## InGaSSe, sheet
WC results
lowest zone-center optical phonon frequency (negative if imaginary): 45.04 cm-1

## CdHgSSe (R3m, no. 160), under uniaxial strain of -1.5% in the [0001] direction, other dimensions fixed
MACE-MPA-0 (machine-learned potential) results
lowest zone-center optical phonon frequency (negative if imaginary): 24.71 cm-1

## half-Heusler MnPtSn
DFT (PBEsol) results
lowest zone-center optical phonon frequency (negative if imaginary): 168.7 cm-1

## Ga2AlP3 (Imm2, no. 44)
DFT (PBEsol) results
lowest zone-center optical phonon frequency (negative if imaginary): 99.89 cm-1
mean clamped-ion dielectric constant: 9.815
long-wavelength index of refraction (isotropic average): 3.133

## Sn2Pb3Si3 (P3m1)
MACE-MPA-0 (machine-learned potential) results
lowest zone-center optical phonon frequency (negative if imaginary): 20.42 cm-1

## MgZn2O3 (P3m1, no. 156), -0.75% (0001) biaxial strain
PET-MAD-S 1.6 (machine-learned potential) results
lowest zone-center optical phonon frequency (negative if imaginary): 80.10 cm-1

## alpha-quartz SiO2, 1.5 GPa
DFT (PBE) results
lowest zone-center optical phonon frequency (negative if imaginary): 123.4 cm-1
mean clamped-ion dielectric constant: 2.488
long-wavelength index of refraction (isotropic average): 1.577
n_e − n_o: 0.010
expt.: SiO2 (quartz, P3121) at ambient pressure: refractive index 1.553 (at 589.3 nm, 293 K), size of the birefringence 0.009 (approximate value); SiO2 (α-quartz, P3121) at ambient pressure: electronic permittivity 2.4

## PbSnSe2 (R-3m, no. 166)
PET-OMAD-S (machine-learned potential) results
lowest zone-center optical phonon frequency (negative if imaginary): 34.81 cm-1

## RbLiTa2O6 (R32, no. 155)
MACE-MPA-0 (machine-learned potential) results
lowest zone-center optical phonon frequency (negative if imaginary): -202.7 cm-1

## SnMgS2 (P4mm)
rev-vdW-DF2 results
lowest zone-center optical phonon frequency (negative if imaginary): 68.06 cm-1

## BaHgS2 (R-3m)
DFT (PBE) results
lowest zone-center optical phonon frequency (negative if imaginary): 53.96 cm-1

## Zr2N2O (I4/mmm, no. 139), 3 GPa
DFT (PBEsol) results
lowest zone-center optical phonon frequency (negative if imaginary): 144.9 cm-1

## TiS2 (P-3m1, no. 164)
optB88-vdW results
lowest zone-center optical phonon frequency (negative if imaginary): 126.3 cm-1

## InGaAsSb (Pmm2, no. 25), -1.5% (001) biaxial strain
PET-OMAD-S (machine-learned potential) results
lowest zone-center optical phonon frequency (negative if imaginary): 47.08 cm-1

## Bi2BAlO6 (P4/mmm, no. 123)
CHGNet 0.3.0 (machine-learned potential) results
lowest zone-center optical phonon frequency (negative if imaginary): -838.2 cm-1

## WMoS4, sheet
r2SCAN+SOC results
lowest zone-center optical phonon frequency (negative if imaginary): 145.9 cm-1

## BeTeO4 (I-4, no. 82), [100]–[001] shear strain: +5.4%
DFT (PBEsol) results
lowest zone-center optical phonon frequency (negative if imaginary): 149.4 cm-1
mean clamped-ion dielectric constant: 3.134
long-wavelength index of refraction (isotropic average): 1.770

## α-BeCl2
rev-vdW-DF2 results
lowest zone-center optical phonon frequency (negative if imaginary): 76.75 cm-1

## BiAl3O6 (Pm, no. 6)
SevenNet-l3i5 (machine-learned potential) results
lowest zone-center optical phonon frequency (negative if imaginary): 41.49 cm-1

## HfSSe, sheet, +0.8% uniaxial strain along the shortest lattice vector
SevenNet-0 (machine-learned potential) results
lowest zone-center optical phonon frequency (negative if imaginary): 51.45 cm-1

## Mn3Pd (Pmm2, no. 25)
PET-OMat-S (machine-learned potential) results
lowest zone-center optical phonon frequency (negative if imaginary): 108.9 cm-1

## CuAuSn8 (C222, no. 21)
DFT (PBE) results
lowest zone-center optical phonon frequency (negative if imaginary): 30.82 cm-1

## hcp Mg (P63/mmc), -2.4% biaxial strain in the (11-20) plane, other dimensions held
vdW-DF-cx results
lowest zone-center optical phonon frequency (negative if imaginary): 153.8 cm-1

## beta-InSe (P6_3/mmc, no. 194), -1.5% (0001) biaxial strain
DFT (LDA) results
lowest zone-center optical phonon frequency (negative if imaginary): 17.16 cm-1